| Crystal | Symmetry | Case | Method | Remark | Result |
|---|---|---|---|---|---|
| InAlSb2 | Cm | -1% uniaxial strain along [001] | DFT-PBEsol | - | hole effective mass mh* harmonically averaged over directions 0.110 mₑ; energy difference ΔE with respect to the unstrained lattice 0.542 meV/atom; applied uniaxial stress (σ > 0 for tension) -0.542 GPa |
| CaB₂SnO₆ | R3̄ | under biaxial strain of -1.5% in the (101̄0) plane, other dimensions fixed | DFT-PBE | doubtful | hole effective mass mh* harmonically averaged over directions 2.422 mₑ |
| ferroelectric LN | - | under uniaxial strain of -1% in the [11̄00] direction | DFT-r2SCAN | - | hole effective mass mh* harmonically averaged over directions 1.907 mₑ; energy difference ΔE with respect to the unstrained lattice 0.593 meV/atom; applied uniaxial stress (σ > 0 for tension) -1.814 GPa |
| CoAl₂O₄ (cobalt aluminum oxide) | Fd3̄m | uniaxial strain ∥ [110]: -3.6%, transverse dimensions constant | DFT (LDA) | doubtful | hole effective mass mh* harmonically averaged over directions 3.733 mₑ |
| SrTiO₃ (strontium titanium oxide) | P6₃/mmc | - | DFT-PBE | - | hole effective mass mh* harmonically averaged over directions 1.436 mₑ |
| Mg₂TiGeO₆ | R3 | under biaxial strain of -2.4% in the (101̄0) plane, other dimensions fixed | PBE+U | doubtful | hole effective mass mh* harmonically averaged over directions 1.706 mₑ |
| ordered In₀.₅Al₁.₅O₃ | R3 | - | DFT-r2SCAN | - | hole effective mass mh* harmonically averaged over directions 2.118 mₑ |
| ordered In₀.₂₅Ga₀.₇₅S | P3m1 | - | PBE+D3(BJ) | - | hole effective mass mh* harmonically averaged over directions 0.369 mₑ; Hill shear modulus 20.66 GPa; Hill Young's modulus EH 51.22 GPa; C11 99.46 GPa; C12 28.16 GPa |
| BaSrHf₂O₆ | P4/mmm | (110) in-plane biaxial strain of +1.6% | DFT-PBEsol | doubtful | hole effective mass mh* harmonically averaged over directions 1.213 mₑ; energy difference ΔE with respect to the unstrained lattice 7.117 meV/atom |
| CaPbTe2 | P4/mmm | +2.4% biaxial strain in the (001) plane, other dimensions held | TPSS | - | hole effective mass mh* harmonically averaged over directions 0.188 mₑ; energy difference ΔE with respect to the unstrained lattice 11.24 meV/atom; mean biaxial stress (tension positive) 2.217 GPa |
| GeBi2Te4 | - | sheet, +1% uniaxial strain along a shortest lattice vector | DFT-PBEsol | doubtful: the k-points may have missed a band edge, or a crossing of bands | hole effective mass mh* harmonically averaged over directions 0.577 mₑ |
| MgZnIn₄O₈ | F4̄3m | (001) in-plane biaxial strain of -2% | DFT-PBE | doubtful | hole effective mass mh* harmonically averaged over directions 4.375 mₑ |
| InGaAlN₃ | P3m1 | - | PBEsol+D3(BJ) | doubtful | hole effective mass mh* harmonically averaged over directions 0.382 mₑ |
| Cd₃In₂GeO₈ | Cm | under uniaxial strain of -3% in the [100] direction | DFT (LDA) | - | hole effective mass mh* harmonically averaged over directions 4.027 mₑ; energy difference ΔE with respect to the unstrained lattice 5.564 meV/atom; applied uniaxial stress (σ > 0 for tension) -4.330 GPa |
| KBiZr2O6 | Amm2 | - | DFT-PBE | - | hole effective mass mh* harmonically averaged over directions 1.780 mₑ |
| Ca₄CBr₄ | I4/mmm | - | DFT-r2SCAN | doubtful | hole effective mass mh* harmonically averaged over directions 0.528 mₑ |
| HAlO₂ | Pa3̄ | - | SCAN | - | hole effective mass mh* harmonically averaged over directions 1.116 mₑ |
| LiAlS₂ (lithium aluminum disulfide) | P3m1 | - | DFT-PBE | doubtful | hole effective mass mh* harmonically averaged over directions 0.978 mₑ |
| SnSi4Ge5 | Cm | - | DFT-PBE | - | hole effective mass mh* harmonically averaged over directions 0.093 mₑ |
| YSc2In2N5 | R-3m | - | WC | - | hole effective mass mh* harmonically averaged over directions 0.414 mₑ |
| RbGaSiO₄ | P6₃ | - | DFT-PBE | doubtful | hole effective mass mh* harmonically averaged over directions 2.622 mₑ |
| ordered In₀.₅Ga₀.₅S | - | 2D form | DFT-PBE | doubtful | hole effective mass mh* harmonically averaged over directions 3.622 mₑ |
| CdMgGa₄O₈ | F4̄3m | (001) in-plane biaxial strain of -1% | PBE+D3 | doubtful | hole effective mass mh* harmonically averaged over directions 1.057 mₑ |
| Y₂GaInN₄ | I4̄m2 | - | DFT (LDA) | - | hole effective mass mh* harmonically averaged over directions 0.871 mₑ |
| YGaAl2N4 | P-42m | +1% uniaxial strain along [001] | WC | - | hole effective mass mh* harmonically averaged over directions 1.487 mₑ |
| Ga₂AlSbAs₂ | Cm | (001) in-plane biaxial strain of +1% | DFT-r2SCAN | - | hole effective mass mh* harmonically averaged over directions 0.145 mₑ; energy difference ΔE with respect to the unstrained lattice 1.852 meV/atom; mean biaxial stress (tension positive) 1.237 GPa |
| K₂PdC₂ | P3̄m1 | same cell size and shape as Rb₂PdC₂ | PBEsol+SOC | doubtful | hole effective mass mh* harmonically averaged over directions 0.721 mₑ |
| Cs₃Ca₂Cl₇ | I4/mmm | same cell size and shape as Rb₃Ca₂Cl₇ | DFT-PBEsol | doubtful | hole effective mass mh* harmonically averaged over directions 2.155 mₑ |
| Bi₂Te₃ (bismuth(III) telluride) | - | 2D form | r2SCAN+D3(BJ) | - | hole effective mass mh* harmonically averaged over directions 0.748 mₑ |
| empressite (AgTe) | - | - | DFT-PBE | - | hole effective mass mh* harmonically averaged over directions 0.804 mₑ |
| ordered Ge₀.₃Si₀.₇ | Cm | (100) in-plane biaxial strain of -1% | DFT-PBE | - | hole effective mass mh* harmonically averaged over directions 0.179 mₑ; energy difference ΔE with respect to the unstrained lattice 2.523 meV/atom; mean biaxial stress (tension positive) -1.885 GPa |
| Mg3Y2As4 | P-43m | +0.75% biaxial strain in the (001) plane | DFT (LDA) | - | hole effective mass mh* harmonically averaged over directions 0.440 mₑ; energy difference ΔE with respect to the unstrained lattice 0.874 meV/atom; mean biaxial stress (tension positive) 0.659 GPa |